First-principles data

defect chalcopyrite cadmium gallium telluride by r²SCAN => formation energy from the elements -0.47 eV atom⁻¹